Computed values

Crystal & Functional & Reaction enthalpy at 298 K [kJ/mol] \\
\hline
gas-phase reaction CH3NHCCH → CHCNH + CH3 & RPBE//PBE0-D3(BJ) & 230.2 \\